DFT results

Calculations on AlW₅Ta₆ (space group Immm) with EAM (force field) yield a volume per atom of 17 A^3/atom.